Simulation summary

According to PBE+D3(BJ), Sn3SiSe8 (P-3m1, No. 164) (-0.75% equibiaxial strain in (0001)) has a volume of 24.1 Å^3/atom.